- MoZnO₃ (R-3c, No. 167): r2SCAN+U shear modulus 74 GPa, Young's modulus 199 GPa
- Li₂MnO₆ (R-3, No. 148): r2SCAN+U volume 9.7 Å³ per atom
- MnGeO₄ (Pmn2₁, No. 31): r2SCAN+U largest atomic moment 2.55 μB, magnetisation 0.00 T, lead of parallel spins over the best other order -15 meV per magnetic atom
- CoNiO₃ (R3, No. 146): HSE06 hybrid DFT net moment 0.20 μB per atom